Calculated properties

crystal, space group, theory, ρ_calc [g cm⁻³], formation energy with respect to competing phases [meV atom⁻¹], energy of cohesion [eV atom⁻¹], total density of states (TDOS) at E_F [per eV per atom]
In8Sb16Sn4TcZn3, P-4m2, r2SCAN+rVV10, 5.74, 81, 2.92, 0.11
Ba2AgC12Bi2, Pmma, r2SCAN+rVV10, 5.07, 105, 6.35, 0.20